DFT results

gadolinium oxyfluoride (space group R-3m) / r²SCAN / average volume per atom: 13.8 Å3/atom
As2BrIZn4 (space group I-4), +1.6% biaxial strain parallel to (100) / PBEsol / average volume per atom: 25.8 Å3/atom
H6Rb3Rh (space group Fm-3m) / PET-OMat-S (machine-learned potential) / heat of formation: -0.31 eV per atom
AgLaMoO8W (space group I-4) / PBEsol / calculated Eg: 2.57 eV